DFT results

| Formula | System | Method | Remark | Activation energy from the adsorbed state [eV] | ETS relative to the separated reactants [eV] | Backward activation energy from the adsorbed product complex [eV] |
|---|---|---|---|---|---|---|
| α-cristobalite SiO2(101) with a single-silanol density of 4.9 nm⁻² | reaction La-O-H* + LaCp3 → La-O-La(C5H5)2* + CpH (next cycle's ligand exchange; following O-H* + LaCp3 → O-La(C5H5)2* + CpH and then O-La(C5H5)2* + H2O → O-La(C5H5)(OH)* + CpH and then O-La(C5H5)(OH)* + H2O → O-La(OH)2* + CpH; the grafted La is bonded to two O and two OH of the surface), 1.63 nm² cell | HSE06-D3(BJ)//r2SCAN+rVV10 | r2SCAN+rVV10 missed its lab check on barriers; a higher saddle may lie on the way; the reference surface relaxed to a lower form; the starting fragment isn't quite the equation's | 0.94 | -0.77 | 0.62 |